cubic VNi (Pm$\bar{3}$m); r2SCAN+rVV10; formation energy per atom: -0.05 eV atom⁻¹